Simulation summary

## Ta₂GeC (P6₃/mmc)
Eliashberg theory (on r²SCAN's linear response, with PBEsol's spin-orbit correction) results
Sommerfeld coefficient γ in r2SCAN, with any correction for spin-orbit coupling: 3.59 mJ/(mol K²)
superconducting temperature by anisotropic Eliashberg theory in r2SCAN, with any correction for spin-orbit coupling: 0.3 K
electron-phonon coupling λ: 0.38
superconducting temperature by isotropic Eliashberg theory: 0.2 K
London penetration depth without defects in r2SCAN, with any correction for spin-orbit coupling: 52 nm
coherence length without defects in r2SCAN, with any correction for spin-orbit coupling: 2737 nm

## Hf8Ni4N (Imma), (011) surface, no spin
DFT-r2SCAN results
surface energy: 2.2 J/m2

## Ca2UO5 (C2/c)
DFT-r2SCAN results
electronic permittivity by r2SCAN: 3.74

## FeZn (P4/mmm)
DFT-r2SCAN results
volume: 13 Å³/atom

## NaScTe₂ (R3̄m)
DFT-HSE06 results
volume: 29 Å³/atom

## BaMgTe₂ (Pnma), element: Te
PBEsol, harmonic results
root-mean-square displacement of Te along one axis at 298 K by PBEsol: 0.119 Å

## cadmium oxyorthosilicate (Cd₃SiO₅) (P4/nmm)
DFT-r2SCAN results
net magnetic moment: 0.0 μB/atom

## Y₂Ir₃Si (R3̄m)
DFT-r2SCAN results
net magnetic moment: 0.0 μB/atom

## Mg₂Mn₃O₈ (R3̄m)
r²SCAN+U results
largest atomic moment: 2.64 μB
magnetisation: 0.79 T
lead of parallel spins over the best other order: 1 meV per magnetic atom

## In₇Te₁₀ (R32), temperature: 300, grain: 50
Boltzmann equation in PET-OMAD, on a structure that the potential relaxed and DFT didn't results
share of the lattice thermal conductivity that is tunnelling between modes at 300 K by the Boltzmann equation in a learned potential: 21.00 %
share of the heat-carrying phonons' scattering that is by four-phonon collisions at 300 K by the Boltzmann equation in a learned potential: 18.0 %
free path beyond which half of the heat is carried at 300 K by the Boltzmann equation in a learned potential: 30.0 nm
lattice thermal conductivity along a at 300 K by the Boltzmann equation in a learned potential: 0.34 W/(m K)
lattice thermal conductivity along b at 300 K by the Boltzmann equation in a learned potential: 0.34 W/(m K)
lattice thermal conductivity along c at 300 K by the Boltzmann equation in a learned potential: 0.52 W/(m K)

## Sr5P8 (C2/m)
DFT-r2SCAN results
bulk modulus: 49 GPa

## Ba4Nb2WO12 (R-3m)
TASK results
computed excess of the least direct gap over the band gap in TASK: 0.00 eV

## B2 FeCo
r²SCAN+rVV10 results
largest atomic moment: 3.08 μB
magnetisation: 2.48 T
size of the spin polarisation at Fermi level: 19 %
lead of parallel spins over the best other order: 340 meV per magnetic atom
lab value: ordered moment 3.05 μB (ordered CsCl type, for Fe, approximate), saturation magnetisation 2.433 T (wairauite)

## AgSbS (Pnma), (100) surface
DFT-r2SCAN results
surface energy: 0.3 J/m2

## Gd₂Mo₄O₁₅ (P1̄)
r²SCAN+U results
computed Kane energy of the transition across the least direct gap: 0.02 eV
computed height of the onset of absorption above the band gap: 0.11 eV
birefringence at 589 nm: 0.081
refractive index at 589 nm: 2.25

## diamond cubic elemental silicon (Fd3̄m)
r²SCAN with the gap of HSE06, with independent particles results
highest principal long-wave refractive index: 3.26
energy of the single oscillator that stands for its dispersion: 4.8 eV

## HfZr5Zn4 (P4mm)
r²SCAN with the coupling to phonons results
Sommerfeld coefficient γ in r2SCAN: 17.19 mJ/(mol K²)

## CaAg₂S₂ (P3̄m1)
AMSET without the carriers' screening of phonons (r²SCAN's bands fitted to HSE06's, with spin-orbit coupling) results
share of polar phonons in the pure crystal's scattering of electrons at 600 K: 99 %
ratio of the best axis's peak power factor with electrons at 600 K by AMSET to the worst axis's at that doping: 1.5
peak power factor with electrons at 600 K by AMSET along the best axis: 3.8 μW/(cm K²)
conductivity with 10¹⁹ electrons per cm³ at 600 K by AMSET: 66 S/cm
mobility with 10¹⁹ electrons per cm³ at 600 K by AMSET: 41 cm²/(V s)

## LiCd₂InTe₄ (I4̄2m)
r²SCAN+rVV10 results
shear modulus: 13 GPa
Young's modulus: 34 GPa

## YTa7O19 (P-6c2)
DFT-HSE06 results
computed band gap: 4.8 eV

## Li₂Ta₄O₁₁ (R3̄c), (101̄4)-oriented surface
DFT-r2SCAN results
surface energy: 1.1 J/m2

## ordered Mg₀.₅Zn₀.₅S (Pna2₁), temperature: 300, grain: 20, mass of: Zn, mass: 24.3
Boltzmann equation in the hybrid HSE06, with Zn's mass set to 24.3 results
mean lattice thermal conductivity at 300 K by the Boltzmann equation in HSE06, with one element's mass changed: 26.68 W/(m K)
lattice thermal conductivity in its best direction at 300 K by the Boltzmann equation in HSE06, with one element's mass changed: 27.21 W/(m K)
lattice thermal conductivity in its worst direction at 300 K by the Boltzmann equation in HSE06, with one element's mass changed: 25.90 W/(m K)
ratio of the best direction's lattice thermal conductivity to the worst's at 300 K by the Boltzmann equation in HSE06, with one element's mass changed: 1.05
mean lattice thermal conductivity with one isotope of each element at 300 K by the Boltzmann equation in HSE06, with one element's mass changed: 27.97 W/(m K)
mean width of the phonons, as a share of their frequency, at 300 K by the Boltzmann equation in HSE06, with one element's mass changed: 0.69 %

## Ba₂Cd₃Bi₄ (Cmce), (001)-oriented surface
DFT-r2SCAN results
work function: 3.7 eV

## AgZnGaS₃ (I4̄2d), temperature: 600, bands: hse06, carriers: electrons, doping: 19
r²SCAN's bands fitted to HSE06's (with spin-orbit coupling) results
band gap of the bands used, in HSE06 with spin-orbit coupling: 2.37 eV